DFT results

compound; symmetry; system; method; result
γ-ZrH; -; hafnium incorporated on the zirconium sublattice (Hf_Zr), 25% Hf substitution; MS2; density of states within about 0.4 eV of the Fermi level 0.499 states/eV per atom
rhombohedral HfZr2N; No. 166; carbon incorporated on the nitrogen sublattice (C_N), site fraction 1/7; GGA-PBEsol; density of states within about 0.4 eV of the Fermi level 0.975 states/eV per atom
Nb4B2SnGe; P-6m2; neutral Sn-on-Ge antisite, 32-atom cell; GGA-PBEsol; density of states within about 0.4 eV of the Fermi level 0.455 states/eV per atom
tetragonal Ti4O5; No. 87; bromine incorporated on the oxygen sublattice (Br_O) (4-fold site), site fraction 1/20; r2SCAN+D3(BJ); density of states within about 0.4 eV of the Fermi level 0.390 states/eV per atom
tetragonal NiTl6; No. 123; -; vdW-DF3-opt2; density of states within about 0.4 eV of the Fermi level 0.537 states/eV per atom
anti-CdI2-type Ti2O; -; fluorine incorporated on the oxygen sublattice (F_O), site fraction 1/9; GGA-PBEsol; density of states within about 0.4 eV of the Fermi level 0.456 states/eV per atom
orthorhombic Pd3Cu3Sn2; No. 25; neutral copper antisite on the palladium site (Cu_Pd) (site 2 of 2), 32-atom host supercell; GGA-PBEsol; density of states within about 0.4 eV of the Fermi level 0.361 states/eV per atom
tetragonal Ag12Sn2BiSb; No. 139; -; mBEEF; "density of states within about 0.4 eV of the Fermi level 0.274 states/eV per atom; energy of mixing from Ag6SnSb and Ag6SnBi in the P4/mmm structure 1.018 meV/atom"
tetragonal Zr3Sb4; No. 139; silicon incorporated on the antimony sublattice (Si_Sb) (next to 4 Sb and 6 Zr), 5% Si substitution; HSE; density of states within about 0.4 eV of the Fermi level 0.396 states/eV per atom
tetragonal Ru2CuZn9; No. 123; -; GGA-PBEsol; density of states within about 0.4 eV of the Fermi level 0.411 states/eV per atom
tetragonal Hf2Zr2MoWIr2; No. 115; -; LDA; "density of states within about 0.4 eV of the Fermi level 0.730 states/eV per atom; energy of mixing from HfZrMoIr and HfZrWIr in the F-43m structure 0.125 meV/atom"
NbAlC; P4/nmm; neutral C vacancy, 48-atom cell; HSE; density of states within about 0.4 eV of the Fermi level 0.380 states/eV per atom
rhombohedral Mg2Co3Ga; No. 166; neutral cobalt vacancy (V_Co), 24-atom host supercell; r²SCAN; "density of states within about 0.4 eV of the Fermi level 0.470 states/eV per atom; spin polarisation near the Fermi level -30.93 %; net spin moment of the cell 15.86 μB; largest spin moment on one atom 1.735 μB"
rhombohedral HfTi4Al2C3; No. 166; -; SG4; density of states within about 0.4 eV of the Fermi level 0.348 states/eV per atom
orthorhombic Ti5Ge2Si; No. 69; neutral silicon antisite on the titanium site (Si_Ti) (11-fold site), 32-atom host supercell; GGA-PBEsol; density of states within about 0.4 eV of the Fermi level 0.950 states/eV per atom
rhombohedral Ni2Se3; No. 167; -; optB86b-vdW; density of states within about 0.4 eV of the Fermi level 0.602 states/eV per atom